DFT results

| Formula | Symmetry | System | Method | Mean hole mass in HSE06 [mₑ] | experiment |
|---|---|---|---|---|---|
| BaCdSbF | P4/nmm | - | HSE06 with spin-orbit coupling where it matters, averaged at 300 K, over all directions | 0.41 | - |
| monoclinic BaAs2P | C2/m | carriers: holes | HSE06 with spin-orbit coupling where it matters, averaged at 300 K | 0.29 | - |
| tetragonal Ca4As2S | I-42d | - | HSE06 with spin-orbit coupling where it matters, averaged at 300 K, over all directions | 0.56 | - |
| orthorhombic CdIn2GeN4 | Pmn21 | carriers: holes | HSE06 with spin-orbit coupling where it matters, averaged at 300 K, over all directions | 1.24 | - |
| monoclinic ditellurium pentoxide | P21 | - | HSE06 with spin-orbit coupling where it matters, averaged at 300 K, over all directions | 3.38 | - |
| cubic Ca3AsBr3 | Pm-3m | - | HSE06 with spin-orbit coupling where it matters, averaged at 300 K, over all directions | 0.53 | - |
| monoclinic Cd3Te2S | Cc | carriers: holes | HSE06 with spin-orbit coupling where it matters, averaged at 300 K, over all directions | 0.56 | - |
| Cd4TeS3 | P-43m | - | HSE06 with spin-orbit coupling where it matters, averaged at 300 K, over all directions | 0.81 | - |
| chalcopyrite cadmium tin phosphide | I-42d | carriers: holes | HSE06 with spin-orbit coupling where it matters, averaged at 300 K, over all directions | 0.44 | - |
| Ba2Zn3As2O2 | I4/mmm | - | HSE06 with spin-orbit coupling where it matters, averaged at 300 K, over all directions | 0.43 | - |
| wurtzite ZnSe | P63mc | - | HSE06 with spin-orbit coupling where it matters, averaged at 300 K, over all directions | 0.79 | ZnSe (F-43m): hole mass = 0.6 m_e (density-of-states) |
| tetragonal barium trisulfide | P-421m | - | HSE06 with spin-orbit coupling where it matters, averaged at 300 K, over all directions | 1.70 | - |
| zinc-blende CdS | F-43m | - | HSE06 with spin-orbit coupling where it matters, averaged at 300 K, over all directions | 0.97 | CdS (P63mc): hole mass = 0.8 m_e (300 K) |
| orthorhombic Ca3AsN | - | - | HSE06 with spin-orbit coupling where it matters, averaged at 300 K, over all directions | 0.47 | - |
| chalcopyrite cadmium silicon arsenide | - | - | HSE06 with spin-orbit coupling where it matters, averaged at 300 K | 0.30 | - |